DFT results

[LDA] (11-20) GaAl4P4As surface (R3m, no. 160), film thickness 5.8 Å (remark: doubtful: it includes the strain energy of another functional's geometry): surface energy σ = 1.07 J/m2
[PBE+D3(BJ)] K3GaO3 (C2/m, no. 12), K-site Ba (6-fold site), 1-in-12 replacement: computed largest spacing between adjacent energy levels near the Fermi level = 2.461 eV, computed energy of the lowest unoccupied state relative to the highest occupied state = 0.000 eV
[GGA-PBEsol] Co3NiSi4 (R3, no. 146), Ni-site Au, 1-in-4 replacement: density of electronic states g(E) within roughly 0.4 eV on either side of the Fermi level = 0.367 states/eV per atom
[r²SCAN] (001) B1 aluminum nitride surface, film thickness 8.1 Å: computed E_gap = 3.85 eV [measured: AlN (phase not stated): band gap = 6.09 eV (10 K, strain-free)]
[GGA-PBEsol] (001) ε-iron monosilicide surface, film thickness 8.8 Å (remark: doubtful): WF = 4.65 eV
[revPBE] AuIn2Sn2 (C2/m), (001) surface, 19.1 Å film: computed E_gap = 0.00 eV
[r2SCAN+D3(BJ)] BiSbS3 (Cm, no. 8), two-dimensional (2D) nanosheet, 2-layer (remark: doubtful): hole eff. mass (directional harmonic avg.) = 2.260 m_e
[GGA-PBEsol] (100) TiPtSi2 surface (Pmn2_1, no. 31), film thickness 6.0 Å: mean nearest-neighbour (NN) spacing = 2.491 Å, slab thickness between the outermost nuclei = 4.289 Å, shortest nearest-neighbor distance = 2.421 Å
[GGA-PBEsol] Y3TlSi (Pm-3m): lattice parameter along the a axis = 5.301 Å, mass density = 5.565 g/cm3, mean nearest-neighbour (NN) spacing = 2.870 Å, average distance from Si to its 6 nearest neighbors = 2.651 Å
[LDA] anti-Th3P4-type La4Sb3, Sb-site Pb, 1-in-12 replacement (remark: doubtful: it includes the strain energy of another functional's geometry): ΔE_sub = 1.10 eV
[GGA-PBE] Mg5In (P-62m), (10-10) surface, 4.8 Å film: surface energy σ = 0.73 J/m2
[r²SCAN] RbKBaSr5 (Amm2, no. 38): mass density = 2.293 g/cm3, mean nearest-neighbour (NN) spacing = 4.362 Å, lattice parameter along the a axis = 7.306 Å, unit-cell edge length b = 8.886 Å, unit-cell edge length c = 15.62 Å, average distance from Ba to its 12 nearest neighbors = 4.475 Å